First-principles data

- orthorhombic ZnSnN2 (space group #33), element: N, hole: whole: r2SCAN, with a whole hole first-inflection energy of the nitrogen K absorption edge with a full 1s core hole 398.1 eV, position of the lowest-energy peak in the nitrogen K-edge X-ray absorption spectrum calculated with a full 1s core hole 398.8 eV, N K-edge XANES first-peak cross section (full core hole) 1.351 Mb, position of the nitrogen K-edge absorption maximum in the full core-hole (FCH) approximation 402.0 eV
- NOBr (space group #62), element: N, hole: whole: r2SCAN, with a whole hole first-inflection energy of the nitrogen K absorption edge with a full 1s core hole 400.6 eV, position of the lowest-energy peak in the nitrogen K-edge X-ray absorption spectrum calculated with a full 1s core hole 400.96 eV, N K-edge XANES first-peak cross section (full core hole) 13.291 Mb, position of the nitrogen K-edge absorption maximum in the full core-hole (FCH) approximation 401.0 eV
- LaZn2PN4 (space group #121), element: N, hole: whole: r2SCAN, with a whole hole first-inflection energy of the nitrogen K absorption edge with a full 1s core hole 398.5 eV, position of the lowest-energy peak in the nitrogen K-edge X-ray absorption spectrum calculated with a full 1s core hole 399.1 eV, N K-edge XANES first-peak cross section (full core hole) 1.211 Mb, position of the nitrogen K-edge absorption maximum in the full core-hole (FCH) approximation 403.3 eV
- sodium tungsten nitride (Na3WN3) (space group #9), element: N, hole: whole: r2SCAN, with a whole hole first-inflection energy of the nitrogen K absorption edge with a full 1s core hole 397.1 eV, position of the lowest-energy peak in the nitrogen K-edge X-ray absorption spectrum calculated with a full 1s core hole 400.0 eV, N K-edge XANES first-peak cross section (full core hole) 1.714 Mb, position of the nitrogen K-edge absorption maximum in the full core-hole (FCH) approximation 400.0 eV